First-principles data

HSE06-D3(BJ) on r2SCAN+rVV10 geometries gives one N2 molecule on free-standing pristine monolayer InSe (in its well within the opening) a computed electronic bandgap at the Gamma point (periodic sheet, 64 atoms) of 2.26 eV.